Calculated properties

Formula  System  Method  Remark  Binding energy of H relative to interstitial H at 5.0 Å into the amorphous SiO2, positive for bound, EF at the a-InGaZnO4 CBM [eV]
an O vacancy with added H near the interface of amorphous SiO2 on amorphous InGaZnO4 (model 2)  0.4 Å into the amorphous SiO2 from interface 1  HSE06  one site in one model; includes a wider rearrangement of the stack; not checked against measurements  0.80